- CuAu-ordered GaInSb₂ in P4̄m2, tetragonal: SevenNet-0 (machine-learned potential) bulk modulus B_0 37 GPa
- HgCdS₂ in P4̄m2, tetragonal: PET-OMat-S (machine-learned potential) bulk modulus B_0 51 GPa
- HgPt₃O₆ in Cmmm, orthorhombic: GGA-PBEsol bulk modulus B_0 217 GPa
- SnNF in F4̄3m, cubic: r²SCAN bulk modulus B_0 169 GPa